Simulation summary

Calculations on the (11-20) facet of Sc3Mg3Pt2 (P-62m, hexagonal) with r2SCAN yield an E_surf of 1.28 J/m2.

Calculations on the (31-1) facet of Ti2CuSi2 (C2/m, monoclinic) with r2SCAN yield a work function φ of 4.40 eV.

With the study of a defect (r²SCAN, against HSE06's band edges), we obtain for B on C's site in 24R-SiC (R3m) a ΔH_f of the defect at E_F = E_VBM + E_g/2 in its most favorable growth limit of 1.67 eV.

Calculations on LiZn2AlSe4 (I-42m, tetragonal) with r2SCAN yield a volume of 22.8 Å³ per atom.

Calculations on the (201) facet of B27 YCu with r2SCAN yield an E_surf of 1.28 J/m2.

Calculations on LiCr(CO3)2 (R-3) with r²SCANh (remark: the magnetic order is undecided) yield a maximum atomic magnetic moment μ_max of 2.47 Bohr magnetons, a μ_0M of 0.39 T and a ferromagnetic stabilization energy relative to the lowest competing magnetic order of 0.0 meV per magnetic atom.

With G0W0@r²SCAN, we obtain for Ga2Si2O7 (C2/c, monoclinic) a calculated QP gap at the G0W0 level of 7.37 eV.

Calculations on Ba8La15CrO32 (R-3m) with HSE06 yield a calculated band gap of 4.17 eV.